Formula; Symmetry; Case; Method; Result
Al2B4As3PSb2; No. 8; -1.5% strain applied along the [010] axis; HSE06; "largest Sb–ligand distance in the first coordination shell 2.278 Å; mean transverse normal strain 0.253 %"
SbSe; No. 44; -4.5% equibiaxial strain in (010); r2SCAN+D3(BJ); "largest Sb–ligand distance in the first coordination shell 2.949 Å; strain component in the direction normal to (010) 1.379 %"
Sb2O3; No. 11; at p = 8 GPa; r2SCAN+D3(BJ); "largest Sb–ligand distance in the first coordination shell 2.016 Å; ΔV/V -16.86 %"
arsenopyrite-type RhSb2; -; -2.4% strain applied along the [100] axis; r2SCAN; "largest Sb–ligand distance in the first coordination shell 2.854 Å; mean transverse normal strain 0.681 %"
In4BAs3Sb2; No. 8; +2% equibiaxial strain in (001); r2SCAN; "largest Sb–ligand distance in the first coordination shell 2.495 Å; strain component in the direction normal to (001) -1.484 %"
Ni6Pd2Sn3Sb; Pmm2; +1% uniaxial strain along [001]; r2SCAN; "largest Sb–ligand distance in the first coordination shell 2.931 Å; mean transverse normal strain -0.338 %"
Y6AsBi3Sb2; No. 5; +1.5% strain applied along the [100] axis; r2SCAN; "largest Sb–ligand distance in the first coordination shell 3.161 Å; mean transverse normal strain -0.409 %"
ordered In0.8Al0.2P0.8Sb0.2; No. 44; at p = 4 GPa; r2SCAN; "largest Sb–ligand distance in the first coordination shell 2.713 Å; ΔV/V -5.239 %"
AuSn4InSb4; No. 3; -0.5% strain applied along the [001] axis; PBEsol; largest Sb–ligand distance in the first coordination shell 3.603 Å
ordered In0.8Ga0.2Sb0.4As0.6; No. 8; +1% equibiaxial strain in (100); r2SCAN; "largest Sb–ligand distance in the first coordination shell 2.839 Å; strain component in the direction normal to (100) -0.623 %"
ordered LuSc3Sb0.5As3.5; No. 44; +2% strain applied along the [010] axis; r2SCAN; "largest Sb–ligand distance in the first coordination shell 2.910 Å; mean transverse normal strain -0.318 %"
BaSbAs; P21/m; -0.5% uniaxial strain along [001]; r2SCAN; "largest Sb–ligand distance in the first coordination shell 2.900 Å; mean transverse normal strain 0.131 %"
NaSbS2; C2/m; +1.5% biaxial strain in the (001) plane; r2SCAN; "largest Sb–ligand distance in the first coordination shell 2.946 Å; strain component in the direction normal to (001) -0.746 %"
ordered In0.5Ga0.5P0.5Sb0.5; No. 17; +2% equibiaxial strain in (001); r2SCAN; "largest Sb–ligand distance in the first coordination shell 2.777 Å; strain component in the direction normal to (001) -1.894 %"
Sc4P2SbAsO16; No. 71; +1.2% strain applied along the [010] axis; r2SCAN; "largest Sb–ligand distance in the first coordination shell 2.049 Å; mean transverse normal strain -0.091 %"
Y6As2SbBi3; No. 12; at p = 4 GPa; r2SCAN; "largest Sb–ligand distance in the first coordination shell 3.036 Å; ΔV/V -5.356 %"
Al3BAs3Sb; No. 38; -2% strain applied along the [001] axis; HSE06; "largest Sb–ligand distance in the first coordination shell 2.639 Å; mean transverse normal strain 0.627 %"
ordered CrSb0.25P1.75; No. 1; -; r2SCAN; largest Sb–ligand distance in the first coordination shell 2.684 Å
ordered K2CuAs0.5Sb0.5; No. 38; -; HSE06; largest Sb–ligand distance in the first coordination shell 2.528 Å
ordered Ga0.25Al0.75P0.5Sb0.5; No. 8; +2% equibiaxial strain in (001); HSE06; "largest Sb–ligand distance in the first coordination shell 2.698 Å; strain component in the direction normal to (001) -1.472 %"
SbPOCl8; No. 62; -; r2SCAN+D3(BJ); largest Sb–ligand distance in the first coordination shell 2.391 Å
InSb; No. 63; +1% equibiaxial strain in (010); r2SCAN; "largest Sb–ligand distance in the first coordination shell 4.123 Å; strain component in the direction normal to (010) -0.565 %"
Tl2AgSb; No. 38; at p = 1 GPa; r2SCAN; "largest Sb–ligand distance in the first coordination shell 3.281 Å; ΔV/V -3.123 %"
stibnite Sb2S3; Pnma; +1.5% uniaxial strain along [001]; r2SCAN+D3(BJ); "largest Sb–ligand distance in the first coordination shell 2.828 Å; mean transverse normal strain -0.345 %"